DFT results

1. InB7P6As2 (space group P3m1), +1.6% biaxial strain in the (0001) plane, other dimensions held: HSE06+D3(BJ) density of states within about 0.4 eV of the Fermi level 0.073 states/eV per atom
2. HfSi₆C₇ (space group Imm2): hybrid DFT (HSE06) calculated band gap 1.64 eV